DFT results

DFT-r2SCAN run on monoclinic SnPb2Cd2S5 (Cm, No. 8) finished: calculated energy gap = 0.75 eV
DFT-r2SCAN run on YFe6Si6 (P6/mmm) finished: calculated energy gap = 0.00 eV
DFT-HSE06 run on (001) orthorhombic Pt4Sn surface (Imma, No. 74), film thickness 22.0 Å finished: calculated energy gap = 0.00 eV
HSE03 run on (10-10) hexagonal Ca2PdAl3 surface (P6_3/mmc, No. 194), film thickness 4.8 Å finished: calculated energy gap = 0.00 eV
DFT-HSE06 run on (110) tetragonal NbFe4Pt5 surface (P4/mmm, No. 123), film thickness 7.7 Å finished: calculated energy gap = 0.00 eV
DFT-HSE06 run on monoclinic Au4Ag2Li2Cd (C2/m, No. 12) finished: calculated energy gap = 0.00 eV
DFT-HSE06 run on YLF (yttrium lithium fluoride), (001)-oriented surface, film thickness 13.3 Å finished: calculated energy gap = 9.02 eV [lab value: bulk LiYF4 (scheelite, I41/a): band gap = 10.3 eV (single crystal)]
DFT-HSE06 run on Ir3Zn2 (R-3m), (10-11) surface, 4.7 Å film finished: calculated energy gap = 0.00 eV
DFT-HSE06 run on Ti4CuZn, (110) film, about 10 Å thick, with Ag for the outermost Cu finished: calculated energy gap = 0.00 eV
HSE12s run on TiAu, film with its surfaces parallel to the (100) planes, approximately 14 Å thick finished: calculated energy gap = 0.00 eV
DFT-HSE06 run on (0001) hexagonal Pt3Pd surface (P6_3/mmc, No. 194), film thickness 9.3 Å finished: calculated energy gap = 0.00 eV
DFT-HSE06 run on (100) monoclinic Cu2InAlS2Se2 surface (C2, No. 5), film thickness 11.0 Å finished: calculated energy gap = 1.93 eV